* monoclinic HfO2, Co interstitial defect, charge-state-specific ground-state geometry: r2SCAN (remark: the supercell may bias an open shell's anisotropy; not checked against measurements) formation energy shift per percent of tensile biaxial (001) strain, q = +2, at EF = EV -100 meV/%, strain sensitivity of the charged-state formation energy at the VBM, q = +2, uniaxial tensile stress along [100], signed per unit tensile strain -21 meV/%
* α-quartz SiO2 (P3221), P on O's site, in its lowest form at each charge: DD-r2SCAN (remark: the supercell may bias an open shell's anisotropy; not checked against measurements) strain derivative of the formation energy in charge state 0 under tensile biaxial strain in the (001) plane -115 meV/%, strain derivative of the defect formation energy for uniaxial stress along [100] (tensile strain positive), charge state 0, minimum over defect orientations -87 meV/%, maximum ∂E_form/∂ε over orientations, uniaxial tension along [100] with lateral relaxation, charge state 0 -29 meV/%
* monoclinic Ga2O3, complex formed by a Ga-site vacancy and a F-for-O substitution, charge-state-specific ground-state geometry: DD-r2SCAN (remark: the supercell may bias an open shell's anisotropy; not checked against measurements) formation energy shift per percent of tensile biaxial (001) strain, q = -1, at EF = EV 157 meV/%, strain sensitivity of the charged-state formation energy at the VBM, q = -1, uniaxial tensile stress along [100], signed per unit tensile strain -3 meV/%